DFT results

conversion of SiF$_{3}$(Si(GeH$_{3}$)(SiH$_{3}$)$_{2}$) and H$_{2}$O into SiF$_{3}$(OH) and SiH(GeH$_{3}$)(SiH$_{3}$)$_{2}$ in water, solutes in molecular (undissociated) form, 1 M in pure water, implicit solvation only by ωB97M-V/SMD//B3LYP-D4 (remark: checked against only a few measurements) → ΔG of reaction (25 °C) -104.2 kJ/mol, electronic energy of reaction -82.4 kJ/mol
the aqueous reaction SiF3(NHSiF3) + H2O → SiF3(NH2) + SiF3(OH), undissociated molecules at 1 mol/L in pure water, no explicit solvent by r2SCAN-D4/SMD//B3LYP-D4 (remark: checked against only a few measurements) → ΔG of reaction (25 °C) -53.9 kJ/mol
process SiF$_{2}$(OH)(CH$_{3}$) + S(O)$_{2}$(OH)(OOH) → SiF$_{2}$(OH)(OCH$_{3}$) + H$_{2}$SO$_{4}$ in the aqueous phase, solutes in molecular (undissociated) form, 1 M in pure water, implicit solvation only by ωB97M-V/SMD//B3LYP-D4 (remark: checked against only a few measurements) → ΔG of reaction (25 °C) -337.3 kJ/mol, electronic energy of reaction -342.7 kJ/mol
aqueous reaction Si(OH)3(OC(O)(CH3)) + H3PO4 → CH3COOH + Si(OH)3(OP(O)(OH)2), solutes in molecular (undissociated) form, 1 M in pure water, implicit solvation only by ωB97M-V/SMD//B3LYP-D4 (remark: checked against only a few measurements) → ΔG of reaction (25 °C) -15.9 kJ/mol, electronic energy of reaction -21.4 kJ/mol
solution-phase reaction H$_{3}$PO$_{4}$ + Ge(OH)$_{2}$(OGeH$_{3}$)$_{2}$ → P(O)(OH)$_{2}$(OGe(OH)$_{2}$(OGeH$_{3}$)) + GeH$_{3}$(OH) (solvent: water), solutes in molecular (undissociated) form, 1 M in pure water, implicit solvation only by ωB97M-V/C-PCM//B3LYP-D4 (remark: checked against only a few measurements) → ΔG of reaction (25 °C) 4.4 kJ/mol